First-principles data

r2SCAN meta-GGA run on Sr4Ir6O19 [I23] finished: volume per atom = 13.8 A^3/atom
r2SCAN meta-GGA run on Cu2O [Pn-3m], Mg on Cu's site next to a vacancy of Cu finished: binding energy E_b ((Mg_Cu–V_Cu)^0 formed from Mg_Cu^+ + V_Cu^-, energy cost of separating the pair) = 1.94 eV
r²SCAN with HSE06 band edges run on La2GaN3 [#15], substitutional Cr on the Ga site (remark: further charges may be stable) finished: number of singly occupied orbitals in the +3 charge state = 0.00, number of singly occupied orbitals in the +2 charge state = 1, number of singly occupied orbitals in the +1 charge state = 2, number of singly occupied orbitals in the 0 charge state = 3, number of singly occupied orbitals in the -2 charge state = 5, number of singly occupied orbitals in the -3 charge state = 4
r²SCAN with HSE06 band edges run on ZnSiAsP [#9], Zn vacancy (remark: further charges may be stable) finished: FWHM at 300 K of the luminescence from electron capture by a centre of charge +2 = 0.27 eV
r²SCAN with HSE06 band edges run on RbGaCr2O8 [#12], substitutional F on the O site, Wyck. 4i, x/a = 0.32, y/b = 0, z/c = 0.88 (remark: further charges may be stable) finished: zero-phonon line (ZPL) for hole capture at q = 0 = 2.27 eV, reorganisation energy λ for hole capture by a centre of charge 0 = 0.90 eV, mean energy of the phonons coupled to hole capture by a centre of charge 0 = 79 meV, Huang–Rhys factor S (lower bound, hole capture, q = 0) = 11.5, classical hole capture barrier from the configuration coordinate diagram (initial charge 0) = 0.52 eV, free-to-bound emission peak (radiative hole capture, initial q = 0) = 1.37 eV
r2SCAN meta-GGA run on (001)-oriented LaRu2RhB2 surface [#65], terminated by Ru2Rh over LaB2 and, on the other side, terminated by LaB2 over Ru2Rh finished: surface energy averaged over both terminations = 2.22 J m-2, tensile surface stress averaged over both faces and all in-plane directions = -1.0 N/m
r²SCAN with HSE06 band edges run on luzonite-type In0.25Ga0.75P [#215], In vacancy, in the growth limit that most favours this defect (remark: further charges may be stable) finished: formation energy at the VBM for charge state +3 = 1.47 eV, formation energy at the VBM for charge state +2 = 2.06 eV, formation energy at the VBM for charge state +1 = 2.61 eV, formation energy at the VBM for charge state 0 = 3.74 eV, formation energy at the VBM for charge state -1 = 4.32 eV, formation energy at the VBM for charge state -2 = 5.20 eV
r2SCAN meta-GGA run on YN0.733S0.267 [#225], random mixed crystal finished: volume per atom = 16.4 A^3/atom
r2SCAN meta-GGA run on CaAg2ZrF8 [I-4], (112) surface, ending in 3 F over CaAg2ZrF, from the bulk band edges finished: electron affinity = 3.98 eV
r²SCAN with HSE06 band edges run on MgZn7O8 [Cm], Nd on Zn's site, site 2a at 0.09 0 0.67, in the growth that favours it most finished: formation energy for E_F in the middle of the band gap = -0.03 eV
r²SCAN with HSE06 band edges run on Dy3AgGeS7 [#173], Ag vacancy finished: number of singly occupied orbitals in the 0 charge state = 1, number of singly occupied orbitals in the -1 charge state = 0.00
r²SCAN+rVV10 run on Ba2PtIn [Cm] finished: single-layer thickness (outermost atoms, center to center) = 4.05 Å, center-to-center distance between adjacent layers in the bulk = 8.43 Å, nearest atom-pair distance across the interlayer gap = 4.86 Å